Computed values

Calculations on Cl6IrKNi (P312, trigonal) with HSE yield a theoretical smallest valence-to-conduction band separation at the same k-point of 3.67 eV and a theoretical Eg (with SOC) of 3.40 eV.
Calculations on Cu2Au8Ge (Immm) with r²SCAN yield a L* (CIELAB colour) of 85, a CIE 1976 a* coordinate of 0.00, a CIE 1976 b* coordinate of 11 and a chroma (C*ab) of 11.